First-principles data

ZrTi3Si4 (Cm) (uniaxial strain ε = +1% along [100]) was studied in WC, where its volume equals 15.5 Å³ per atom.